First-principles data

According to RPBE//rev-vdW-DF2, the dissociation of adsorbed BH₃ to adsorbed BH₂ and H on Ru(0001) with 2.5 preadsorbed acetylacetonate ligands per nm² (1.59 nm² cell, acac: acetylacetonate) has an ETS − EIS, with the adsorbed reactant as initial state of 0.02 eV and a reverse Ea relative to isolated adsorbed products of 0.11 eV.